First-principles data

gaseous MoBr2(CO)2, name: dibromodicarbonylmolybdenum | G0W0@ωB97X-D3(BJ)//ωB97X-D3(BJ) (remark: not checked against measurements) | ionization energy of occupied level 7, counted from the highest, degenerate levels grouped: 11.7 eV | ionization energy of occupied level 8, counted from the highest, degenerate levels grouped: 11.9 eV | ionization energy of occupied level 9, counted from the highest, degenerate levels grouped: 12.3 eV | ionization energy of occupied level 10, counted from the highest, degenerate levels grouped: 12.6 eV | ionization energy of occupied level 11, counted from the highest, degenerate levels grouped: 12.8 eV | ionization energy of occupied level 12, counted from the highest, degenerate levels grouped: 15.8 eV
gaseous WSCl2, name: dichlorosulfidotungsten | G0W0@ωB97X-D3(BJ)//ωB97X-D3(BJ) (remark: not checked against measurements; a ground state's spin is unsure) | ionization energy of occupied level 7, counted from the highest, degenerate levels grouped: 12.4 eV | ionization energy of occupied level 8, counted from the highest, degenerate levels grouped: 12.8 eV | ionization energy of occupied level 9, counted from the highest, degenerate levels grouped: 13.2 eV | ionization energy of occupied level 10, counted from the highest, degenerate levels grouped: 13.8 eV | ionization energy of occupied level 11, counted from the highest, degenerate levels grouped: 14.2 eV | ionization energy of occupied level 12, counted from the highest, degenerate levels grouped: 21.3 eV